{"formula": "a free-standing (010) film of 6 cation layers cut from non-polar orthorhombic (Pbcn) Hf0.5Zr0.5O2", "case": "indexed on a 4.9 × 5.7 × 5.2 Å cell, Hf and Zr in alternate planes, with 1 H2O taken up on each face per 26 Å² cell", "xc": "r2SCAN+rVV10", "remark": "not checked against measurements; it may have no barrier to the lower form; only metastable", "relative energy (references: bulk monoclinic P21/c and free H2O, 0 K) [meV per cation]": 333.6, "excess energy over the most stable geometry identified for the same slab [meV per cation]": 123}
{"formula": "free-standing HfO2 slab (parent phase: tetragonal P42/nmc, orientation: (110), cation layers: 6)", "case": "H2O adsorbed on both surfaces at 4 per 26 Å² each, indexed to lattice parameters 3.6, 3.6 and 5.2 Å", "xc": "PBEsol on r2SCAN+rVV10 geometries", "remark": "not checked against measurements", "relative energy (references: bulk monoclinic P21/c and free H2O, 0 K) [meV per cation]": -194.0, "polymorph energy of the bulk from which the slab was cut, measured from the monoclinic (P21/c) bulk [meV per cation]": 134.8}